DFT results

Within RPBE, trigonal Mg-Pt-Ag compound Mg3PtAg2 in P-3m1, #164 (compare: mixture) is found to have a volume in RPBE of 18.19 Å³ per atom and a formation energy in RPBE of -0.449 eV per atom.
cubic ordered Ge0.125Si0.875 in P-43m, #215 was studied in DFT-r2SCAN, where its formation energy equals 0.00 eV per atom.
Within DFT-r2SCAN, RbGe in P-43n is found to have a net magnetic moment of 0.00 μB per atom.
triclinic C14H7O3N2Cl2F in P-1, #2 was studied in r2SCAN+D4, where its net magnetic moment equals 0.00 μB per atom.
Within DFT-r2SCAN, trigonal Pu2O2S (plutonium(III) oxysulfide) in P-3m1, #164 is found to have a formation energy of -3.12 eV per atom.
MnSnF6 in R-3 (double counting: following, bands: r2scan, kelvin: 1200) was studied in r2SCAN+DMFT at 1200 K with no U on the anions, where its magnetic ions' share of the states at the poorer edge of the gap by DMFT, taken as 0 if there is no gap or a wide band sets it equals 0.00 %.
orthorhombic Rb2SiAs2 in Ibam, #72 was studied in DFT-r2SCAN, where its net magnetic moment equals 0.00 μB per atom.
Within r2SCAN+rVV10, orthorhombic Ac3SiTe2 (010) in Fddd, #70 is found to have a surface energy of 0.65 J/m².
Within DFT-r2SCAN, the (10-10) surface of TaCu2 in P6/mmm is found to have a work function of 5.16 eV.
orthorhombic Nb2Mn9Ge8 (niobium manganese germanide) in Pnma, #62 was studied in DFT-r2SCAN, where its formation energy equals -0.24 eV per atom.
Within r2SCAN+U, orthorhombic CaMoO3 (calcium molybdenum oxide) in Pnma, #62 is found to have a bulk modulus of 178 GPa.
Within DFT-r2SCAN, a (11-20)-oriented surface of hexagonal NdVGe3 (neodymium vanadium germanide) in P6_3/mmc, #194 is found to have a work function of 4.44 eV.
tetragonal Ca2Ni6P5 (calcium nickel phosphide) in I4/mmm, #139 was studied in DFT-r2SCAN, where its bulk modulus equals 139 GPa.
Within DFT-HSE06, tetragonal K5Rb2O2Br3 in I4/mmm, #139 is found to have a computed band gap of 2.13 eV.
Pb3SnTe4 in P4/mmm was studied in r2SCAN+rVV10, where its density equals 7.73 g/cm³, its energy above competing phases equals 5 meV/atom and its cohesive energy equals 3.28 eV/atom.
Within a learned potential (on structures that it relaxed and DFT didn't), Mg3Al2Se6 in R3 (ion: Mg, by: vacancy, directions: 1) is found to have a migration barrier for Mg by vacancies along the easiest path, by a learned potential of 0.85 eV.